Crystal & Case & Functional & Remark & Bader charge of Hf (ground state) [e] & Bader charge of Hf (with the core hole, counting its charge) [e] \\
\hline
amorphous HfO$_2$ with a surface fluorine density of 6.7 nm⁻² & surface Hf atom (bonded to 4 O and 2 F, and to F of the adsorbate; 3.2 Å below the adsorbate-free surface's top heavy atom) beside intact adsorbed SiF4, θ = 0.84 nm⁻² & r2SCAN on r2SCAN+rVV10 geometries & one small patch, and a learned potential made the glass; the surface is metastable, as it has a lower form; a bond of the surface opens & 2.71 & 2.88 \\